Rb2La6SnGeTe6 [Fm-3m]
functional: r²SCAN+rVV10
net magnetic moment: 0.00 μB per atom

FeRuSi2 [P21]
functional: DFT-r2SCAN
bulk modulus: 202 GPa

B6Sb [P-3m1]
functional: r²SCAN+rVV10
formation energy: 0.14 eV per atom

CuPI5 [P-1]
functional: r²SCAN+rVV10
density: 4.69 g/cm³
energy above competing phases: 59 meV/atom
cohesive energy: 2.19 eV/atom
states at Fermi level: 0.57 per eV per atom

ZrNb3Fe8 (01-11) surface [P-3m1]
functional: DFT-r2SCAN
surface energy: 2.58 J/m²

ZnGaSnSb3 [C2221]
functional: r²SCAN+rVV10
density: 5.68 g/cm³
energy above competing phases: 3 meV/atom
cohesive energy: 2.88 eV/atom

Ga2TiO2 [P21212]
functional: DFT-r2SCAN
remark: the magnetic order is undecided
net magnetic moment: 0.07 μB per atom

Bi4Te5Se [P2/m]
functional: rev-vdW-DF2
volume: 33.9 Å³ per atom

RuTa2O7 [C2/c]
functional: r²SCAN+rVV10
formation energy: -2.52 eV per atom

Cr2IrSe5 [P-1]
functional: r²SCAN+rVV10
largest atomic moment: 2.82 μB
magnetisation: 0.00 T
size of the spin polarisation at Fermi level: 0.00 %
lead of parallel spins over the best other order: -30 meV per magnetic atom

Cs5GeO3(NH)(NH2) [C2/m]
functional: G₀W₀@r²SCAN, before the exciton
theoretical band gap by G0W0, before the exciton: 3.92 eV

MgCdSi [P3]
functional: DFT-r2SCAN
theoretical band gap: 0.00 eV

Hf2Mn4Zn3C3 [C2/c]
functional: DFT-r2SCAN
largest atomic moment: 2.63 μB
magnetisation: 0.00 T
size of the spin polarisation at Fermi level: 0.00 %
lead of parallel spins over the best other order: -42 meV per magnetic atom

FeRhAl2 (101) surface [P4/mmm]
functional: DFT-r2SCAN
surface energy: 2.29 J/m²

CuSnOF7 [P1]
functional: r²SCAN+rVV10
volume: 12.1 Å³ per atom

K2Na4PI3 [P-3m1]
functional: DFT-HSE06
theoretical least direct gap: 1.07 eV

Co2GaB [C2/m]
functional: DFT-r2SCAN
formation energy: -0.17 eV per atom

Nb7B2 [Pmma]
functional: DFT-r2SCAN
volume: 15.1 Å³ per atom

ScInSb2 [P1]
functional: r²SCAN+rVV10
volume: 29.6 Å³ per atom

ScMgMn2Ge2 [P4mm]
functional: DFT-r2SCAN
lead of parallel spins over the best other order: -79 meV per magnetic atom

CuPtMo2S6 [P-3m1]
functional: r²SCAN+rVV10
density: 6.14 g/cm³
energy above competing phases: 42 meV/atom
cohesive energy: 4.79 eV/atom
states at Fermi level: 0.32 per eV per atom

HfV4O6 [C2/m]
functional: PBEsol+DMFT at 600 K
magnetic ions' share of the states at the poorer edge of the gap by DMFT, taken as 0 if there is no gap or a wide band sets it: 70 %

NaAlVO4F [C2/c]
functional: G0W0 with the Bethe-Salpeter equation (from r²SCAN)
energy of the lowest direct exciton by G0W0 and the Bethe-Salpeter equation: 3.76 eV
theoretical binding energy of the exciton that the optical gap counts: 2.36 eV

OsSbSe [P21/c]
functional: DFT-r2SCAN
electronic permittivity by r2SCAN: 16.70

GdInO2 [C2/c]
functional: DFT-r2SCAN
formation energy: -2.35 eV per atom

Na4(OCN)I3 [Pnma]
functional: DFT-r2SCAN
formation energy: -1.27 eV per atom

TaCoB2 [Pnma]
functional: DFT-r2SCAN
bulk modulus: 314 GPa

PrMn2Si2 [I4/mmm]
functional: DFT-r2SCAN
remark: 4f moments left out
net magnetic moment: 0.00 μB per atom

MoMn3AlAs4 [Ama2]
functional: r²SCAN+rVV10
formation energy: -0.12 eV per atom

Ba3Ca2O5 [Cm]
functional: DFT-r2SCAN
theoretical least direct gap: 2.93 eV

YIn2N3 [Cmc21]
functional: DFT-r2SCAN
volume: 16.4 Å³ per atom

LiGaSn2P4 (211) surface [I-4]
functional: DFT-r2SCAN
remark: may be polar
surface energy: 0.76 J/m²